Simulation summary

Task: estimate the HISS result for TiPd4 (I4/m).
Answer: density of states within about 0.4 eV of the Fermi level 0.598 states/eV per atom

Q: What does SOGGA give for boron incorporated on the carbon sublattice (site 2 of 4) in Ta2Nb4MoC7 (R-3m) (14.3% B)?
A: The density of states within about 0.4 eV of the Fermi level is 0.394 states/eV per atom.

Q: What does HSE06 hybrid DFT give for a neutral molybdenum antisite on the silver site in Mo5Ag2 (I4/mmm) (35-atom cell)?
A: The density of states within about 0.4 eV of the Fermi level is 0.577 states/eV per atom.

Q: What does DFT (PBEsol) give for Li substituting for Pd in YPt5Pd2 (Pbam) (1 in 8)?
A: The density of states within about 0.4 eV of the Fermi level is 0.949 states/eV per atom.

Q: What does rev-vdW-DF2 give for MgYPt2P2 (P63/mmc)?
A: The density of states within about 0.4 eV of the Fermi level is 0.361 states/eV per atom.

Task: estimate the BEEF-vdW result for Nb5WPtAl (Pmm2).
Answer: density of states within about 0.4 eV of the Fermi level 1.177 states/eV per atom and energy of mixing from W6PtAl and Nb6PtAl in the Pm-3 structure 15.71 meV/atom

Q: What does DFT (PBEsol) give for a neutral platinum antisite on the tantalum site (next to 6 Pt, 2 Rh and 4 Ta) in Ta6RhPt5 (Immm) (36-atom cell)?
A: The density of states within about 0.4 eV of the Fermi level is 0.602 states/eV per atom.

Q: What does SOGGA11 give for Sc4IrCu2Al (R-3m)?
A: The density of states within about 0.4 eV of the Fermi level is 0.610 states/eV per atom.

Task: estimate the r2SCAN meta-GGA result for Sn substituting for Zn in PdCu6Zn (P-6m2) (1 in 6).
Answer: density of states within about 0.4 eV of the Fermi level 0.309 states/eV per atom

Q: What does HSEsol give for a neutral copper vacancy in B27 YCu (32-atom cell)?
A: The density of states within about 0.4 eV of the Fermi level is 0.598 states/eV per atom.

Q: What does r2SCAN meta-GGA give for Pt3AgAu (Cm)?
A: The density of states within about 0.4 eV of the Fermi level is 0.820 states/eV per atom.

Q: What does rev-vdW-DF2 give for Hf3SSeTe4 (P3m1)?
A: The density of states within about 0.4 eV of the Fermi level is 0.228 states/eV per atom.